First-principles data

CsCl-type RuAl Σ5(310)[001] STGB decorated with H interstitials, segregant areal density 1.18 nm^-2 by RPBE (remark: not checked against measurements) => most-stable-site segregation energy, bulk RuAl same-site reference, negative when bound -0.45 eV